DFT results

Q: What does HSE06 hybrid DFT give for the (110) face of NbAlC (P4/nmm) (4.4 Å thick film)?
A: The work function is 3.64 eV.

Task: estimate the r²SCAN+SOC result for the (100) face of TaMo (C2/m) (7.9 Å thick film).
Answer: work function 3.92 eV

Task: estimate the HISS result for the (100) face of SrPdAuSi2 (I-4m2) (6.5 Å thick film).
Answer: work function 3.92 eV

Task: estimate the HISS+SOC result for the (010) surface of ScPtGa (Pnma) (8.7 Å film).
Answer: work function 4.50 eV

Task: estimate the HSE03 result for the (10-11) face of YTi6Sn4 (R-3m) (14.5 Å thick film).
Answer: work function 3.79 eV

Task: estimate the vdW-DF2 result for the (11-20) face of PtCuAl (P-3m1) (6.4 Å thick film).
Answer: work function 5.09 eV

Q: What does optB86b-vdW give for the (001) face of PdCuSn (I4/mmm) (13.5 Å thick film)?
A: The work function is 4.71 eV.

Q: What does r2SCAN meta-GGA give for the (100) face of BaRuIrAs2 (I-4m2) (4.1 Å thick film)?
A: The work function is 4.28 eV.